## W_Ga with an additional H near the a-SiO₂/a-InGaZnO₄ interface, model 2, 2.5 Å into the a-InGaZnO₄ from interface 1
HSE06 hybrid DFT results
remark: one site in one model; one charge is only metastable; the glass itself may hold the carrier; the passivant doesn't stay bonded at the defect; includes a wider rearrangement of the stack; an unsure charge correction; its depth differs with its charge; this method missed its lab check
trap energy ET − EV for the +4/+3 transition, with respect to the a-InGaZnO₄ valence band: 3.23 eV
trap energy ET − EV for the +4/+2 transition, with respect to the a-InGaZnO₄ valence band: 2.78 eV
trap energy ET − EV for the +2/+1 transition, with respect to the a-InGaZnO₄ valence band: 3.05 eV

## SiO₂/GaN (polar faces), Si atom (bonded to 4 O at 1.61 to 1.64 Å; 6.1 Å into the amorphous SiO2 from the interface at the N face (000-1) of GaN) (the higher in binding energy of 2 such) in a stack
HSE06 hybrid DFT results
remark: one small model of the interface
Si IAO charge (ground state): 1.83 e